compound  space group  method  result
SnTi₇B₁₂Sb  P3m1, #156  r2SCAN meta-GGA  density 5.18 g/cm³; cohesive energy 6.33 eV/atom; states at Fermi level 0.238 per eV per atom
Ga₂Ni₇O₁₀  Cm, #8  r²SCAN+U  density 6.50 g/cm³; energy above competing phases 38 meV/atom
AgCa₂AsSe  P6̄m2, #187  r2SCAN meta-GGA  density 4.61 g/cm³; energy above competing phases 92 meV/atom; cohesive energy 3.87 eV/atom
Li3Ga4Se8  P-4  r²SCAN+rVV10  density 4.36 g/cm³; energy above competing phases 71 meV/atom; cohesive energy 3.45 eV/atom; states at Fermi level 0.40 per eV per atom
CdPbBr₄  I4₁/a, #88  r²SCAN+rVV10  density 5.67 g/cm³; energy above competing phases 44 meV/atom; cohesive energy 2.73 eV/atom
Zn₂Cd₂PSe₂Br  Pc, #7  r²SCAN+rVV10  density 5.08 g/cm³; energy above competing phases 34 meV/atom; cohesive energy 2.68 eV/atom
Nb₂B₃Sb  Imma, #74  r2SCAN meta-GGA  density 6.85 g/cm³; energy above competing phases 89 meV/atom; cohesive energy 6.26 eV/atom; states at Fermi level 0.24 per eV per atom
Ga₈Ru₃Ba₂  Cmmm, #65  r2SCAN meta-GGA  density 6.70 g/cm³; cohesive energy 3.92 eV/atom; states at Fermi level 0.466 per eV per atom
Sn₂Al₂Ti₆N₃  R3̄m, #166  r2SCAN meta-GGA  density 5.49 g/cm³; energy above competing phases 63 meV/atom; cohesive energy 5.42 eV/atom; states at Fermi level 0.52 per eV per atom
Cu₂SrSi  Pmmn, #59  r2SCAN meta-GGA  density 5.18 g/cm³; cohesive energy 3.87 eV/atom; states at Fermi level 0.28 per eV per atom
Ba14AcBi6In6TaO42  R-3  r²SCANh  density 7.69 g/cm³
Be₂Si₂C₃  I4̄m2, #119  r2SCAN meta-GGA  density 2.99 g/cm³; energy above competing phases 173 meV/atom; cohesive energy 5.80 eV/atom